* amorphous In-Ga oxide (In:Ga = 1:5), O atom (bonded to 3 Ga; 3.12 Å from the defect) at interstitial H (charge -1; as H on metal; nearest metals Ga at 1.7 Å, Ga at 1.8 Å, Ga at 2.7 Å, Ga at 3.2 Å and Ga at 3.2 Å): HSE06 on r2SCAN geometries (remark: such values missed their lab check; a learned potential made the glass; usually not the lowest form at this charge) ¹⁷O QCC (C_Q) 4.26 MHz
* a-InGaZnO (In:Ga:Zn = 2:3:1), O atom (bonded to 2 In and 1 Ga at 1.82 to 2.21 Å), pristine, quenched model 6: r2SCAN with semicore states (remark: such values missed their lab check; a learned potential made the glass) ¹⁷O QCC (C_Q) 5.31 MHz
* amorphous Ga-Zn-O with Ga:Zn = 2:1, O atom (bonded to 2 Ga and 1 Zn at 1.85 to 1.96 Å), pristine, quenched model 7: r2SCAN with semicore states (remark: such values missed their lab check; a learned potential made the glass) ¹⁷O QCC (C_Q) 5.86 MHz
* amorphous Ga-Zn-O with Ga:Zn = 5:1, O atom (bonded to 2 Ga and 2 Zn; 3.89 Å from the defect) at an O vacancy holding one H (charge +1; as H on metal; the missing O was bonded to 3 Ga; nearest metals Ga at 1.9 Å, Ga at 2.0 Å, Ga at 2.3 Å, Ga at 3.4 Å and Ga at 3.4 Å): r2SCAN (remark: such values missed their lab check; a learned potential made the glass) ¹⁷O QCC (C_Q) 2.60 MHz, EFG asymmetry parameter η 0.21
* amorphous In-Ga-Zn oxide (In:Ga:Zn = 1:1:2), O atom (bonded to 1 Ga and 2 Zn at 1.82 to 1.89 Å) (the higher in coupling of 2 such), defect-free, quenched sample 7: r2SCAN with semicore states (remark: such values missed their lab check; a learned potential made the glass) ¹⁷O QCC (C_Q) 5.66 MHz
* a-InGaZnO (In:Ga:Zn = 3:1:2), O atom (bonded to 1 In, 1 Ga and 2 Zn; 3.33 Å from the defect) at an O vacancy (charge 0; the missing O was bonded to 1 In and 2 Zn; nearest metals Zn at 1.7 Å, Zn at 1.8 Å, In at 1.8 Å, In at 3.2 Å and Ga at 3.5 Å): r2SCAN (remark: such values missed their lab check; a learned potential made the glass; the sign means little, as η is near 1) ¹⁷O QCC (C_Q) 1.47 MHz, EFG asymmetry parameter η 0.93
* a-InGaZnO (In:Ga:Zn = 3:1:1), O atom (bonded to 3 In and 1 Zn; 2.63 Å from the defect) at an O vacancy holding two H (charge +2; as one H on metal and a hydroxyl; the missing O was bonded to 4 In; nearest metals In at 2.1 Å, In at 2.5 Å, In at 2.6 Å, In at 3.1 Å and In at 3.7 Å): LAK on r2SCAN geometries (remark: such values missed their lab check; a learned potential made the glass) ¹⁷O QCC (C_Q) 2.30 MHz
* amorphous In-Ga-O with In:Ga = 2:1, O atom (bonded to 1 In and 2 Ga at 1.84 to 2.07 Å), pristine, quenched model 6: r2SCAN with semicore states (remark: such values missed their lab check; a learned potential made the glass) ¹⁷O QCC (C_Q) 4.00 MHz
* a-InGaZnO (In:Ga:Zn = 3:2:1), O atom (bonded to 1 In and 2 Ga at 1.83 to 2.17 Å), pristine, quenched model 7: LAK on r2SCAN geometries (remark: such values missed their lab check; a learned potential made the glass) ¹⁷O QCC (C_Q) 4.11 MHz
* a-InGaZnO (In:Ga:Zn = 4:2:3), O atom (bonded to 2 In and 1 Zn; 3.12 Å from the defect) at an O vacancy (charge 0; the missing O was bonded to 2 In and 2 Zn; nearest metals Zn at 1.8 Å, In at 1.9 Å, Zn at 2.1 Å, In at 2.4 Å and Ga at 3.4 Å): r2SCAN (remark: such values missed their lab check; a learned potential made the glass) ¹⁷O QCC (C_Q) -2.90 MHz, EFG asymmetry parameter η 0.83
* a-InGaZnO (In:Ga:Zn = 5:1:6), O atom (bonded to 1 In, 1 Ga and 1 Zn; 3.81 Å from the defect) at an O vacancy with one H 2.7 Å away (charge -1; as H on metal; the missing O was bonded to 2 In and 2 Zn; the metals nearest to the vacant site are In at 1.7 Å, Zn at 1.9 Å, In at 2.0 Å, Zn at 2.7 Å and Ga at 3.6 Å): LAK on r2SCAN geometries (remark: such values missed their lab check; a learned potential made the glass; it may ionize in a larger cell; metals trap two of the electrons, and in HSE06 such forms are almost never as stable as charge +1) ¹⁷O QCC (C_Q) 3.97 MHz
* a-InGaZnO (In:Ga:Zn = 1:3:2), O atom (bonded to 2 In and 1 Zn; 3.81 Å from the defect) at interstitial H (charge -1; as a hydroxyl; nearest metals Ga at 2.5 Å, Zn at 2.5 Å, Zn at 2.6 Å, Ga at 2.7 Å and In at 2.9 Å): r2SCAN (remark: such values missed their lab check; a learned potential made the glass; metals trap two of the electrons, and in HSE06 such forms are almost never as stable as charge +1; includes a lasting rearrangement of the glass) ¹⁷O QCC (C_Q) -3.85 MHz, EFG asymmetry parameter η 0.60
* amorphous Ga-Zn-O with Ga:Zn = 1:5, O atom (neighbours Ga at 1.85 Å (which has 3 O), Zn at 2.00 Å (4 O), Zn at 2.02 Å (4 O), Zn at 2.30 Å (4 O); 2.56 Å from the defect) at an O vacancy holding one H (charge +1; as H on metal; the missing O was bonded to 1 Ga and 3 Zn; nearest metals Ga at 1.7 Å, Zn at 2.0 Å, Zn at 2.3 Å, Zn at 2.4 Å and Zn at 3.4 Å): r2SCAN (remark: such values missed their lab check; a learned potential made the glass) ¹⁷O QCC (C_Q) -3.14 MHz, EFG asymmetry parameter η 0.60
* a-InGaZnO (In:Ga:Zn = 4:1:1), O atom (bonded to 2 In, 1 Ga and 1 Zn; 3.94 Å from the defect) at interstitial H (charge +1; as a hydroxyl; nearest metals Zn at 2.4 Å, Ga at 2.5 Å, In at 2.6 Å, In at 2.8 Å and In at 2.9 Å): HSE06 on r2SCAN geometries (remark: such values missed their lab check; a learned potential made the glass) ¹⁷O QCC (C_Q) 2.98 MHz
* amorphous In-Zn oxide (In:Zn = 5:1), O atom (bonded to 3 In and 1 Zn; 3.27 Å from the defect) at an O vacancy (charge +2; the missing O was bonded to 4 In; nearest metals In at 2.3 Å, In at 2.7 Å, In at 2.7 Å, In at 2.8 Å and In at 3.4 Å): r2SCAN (remark: such values missed their lab check; a learned potential made the glass) ¹⁷O QCC (C_Q) -2.76 MHz, EFG asymmetry parameter η 0.84
* amorphous InGaZnO4 of low density (5.53 g/cm³), O atom (bonded to 2 In and 2 Zn; to 2 In and 1 Zn without the defect; 3.70 Å from the defect) at interstitial H (charge +1; as a hydroxyl; nearest metals Ga at 2.3 Å, Zn at 2.3 Å, Zn at 2.7 Å, Ga at 2.8 Å and In at 3.0 Å): r2SCAN (remark: such values missed their lab check; a learned potential made the glass) ¹⁷O QCC (C_Q) -1.92 MHz, EFG asymmetry parameter η 0.13
* a-InGaZnO (In:Ga:Zn = 1:4:1), O atom (bonded to 3 Ga; 3.31 Å from the defect) at an O vacancy (charge +2; the missing O was bonded to 2 Ga and 1 Zn; nearest metals Ga at 1.9 Å, Zn at 2.1 Å, Ga at 2.6 Å, Ga at 3.4 Å and Ga at 3.4 Å): r2SCAN (remark: such values missed their lab check; a learned potential made the glass; includes a lasting rearrangement of the glass) ¹⁷O QCC (C_Q) 4.58 MHz, EFG asymmetry parameter η 0.60
* a-InGaZnO (In:Ga:Zn = 1:2:1), O atom (bonded to 1 In and 2 Ga; 3.57 Å from the defect) at an O vacancy holding one H (charge -1; as H on metal; the missing O was bonded to 1 In, 1 Ga and 1 Zn; nearest metals In at 1.6 Å, Zn at 1.9 Å, Ga at 2.1 Å, Ga at 3.1 Å and Ga at 3.3 Å): LAK on r2SCAN geometries (remark: such values missed their lab check; a learned potential made the glass; it may ionize in a larger cell; metals trap two of the electrons, and in HSE06 such forms are almost never as stable as charge +1; includes a lasting rearrangement of the glass) ¹⁷O QCC (C_Q) 4.59 MHz
* amorphous form of Ga2O3, O atom (bonded to 3 Ga at 1.89 to 1.97 Å), pristine, quenched model 6: r2SCAN with semicore states (remark: such values missed their lab check; a learned potential made the glass) ¹⁷O QCC (C_Q) 4.68 MHz
* amorphous In-Zn-O with In:Zn = 1:5, O atom (bonded to 4 Zn; 2.69 Å from the defect) at interstitial H (charge -1; as H on metal; nearest metals Zn at 1.6 Å, Zn at 1.9 Å, Zn at 2.1 Å, Zn at 3.0 Å and Zn at 3.1 Å): HSE06 on r2SCAN geometries (remark: such values missed their lab check; a learned potential made the glass; usually not the lowest form at this charge) ¹⁷O QCC (C_Q) 2.34 MHz
* a-InGaZnO (In:Ga:Zn = 1:1:4), O atom (bonded to 1 In, 1 Ga and 2 Zn; 3.66 Å from the defect) at interstitial H (charge -1; as a hydroxyl; nearest metals Zn at 2.5 Å, Zn at 2.5 Å, Zn at 2.5 Å, Zn at 2.8 Å and Ga at 3.2 Å): LAK on r2SCAN geometries (remark: such values missed their lab check; a learned potential made the glass; it may ionize in a larger cell; metals trap two of the electrons, and in HSE06 such forms are almost never as stable as charge +1) ¹⁷O QCC (C_Q) 3.88 MHz
* amorphous In-Ga oxide (In:Ga = 1:2), O atom (bonded to 3 Ga at 1.92 to 2.09 Å), defect-free, quenched sample 5: r2SCAN with semicore states (remark: such values missed their lab check; a learned potential made the glass) ¹⁷O QCC (C_Q) -3.39 MHz
* amorphous Ga-Zn-O with Ga:Zn = 1:1, O atom (bonded to 1 Ga and 2 Zn; 2.97 Å from the defect) at interstitial H (charge -1; as H on metal; nearest metals Zn at 1.6 Å, Zn at 1.7 Å, Ga at 3.2 Å, Ga at 3.2 Å and Ga at 3.5 Å): r2SCAN (remark: such values missed their lab check; a learned potential made the glass; usually not the lowest form at this charge; includes a lasting rearrangement of the glass) ¹⁷O QCC (C_Q) 5.44 MHz, EFG asymmetry parameter η 0.40
* a-InGaZnO (In:Ga:Zn = 2:1:3), O atom (bonded to 1 In and 3 Zn; 3.05 Å from the defect) at an O vacancy (charge 0; the missing O was bonded to 3 In and 1 Zn; nearest metals In at 2.2 Å, In at 2.3 Å, Zn at 2.4 Å, Zn at 3.2 Å and Zn at 3.2 Å): HSE06 on r2SCAN geometries (remark: such values missed their lab check; a learned potential made the glass; it may ionize in a larger cell; includes a lasting rearrangement of the glass; the sign means little, as η is near 1) ¹⁷O QCC (C_Q) 1.29 MHz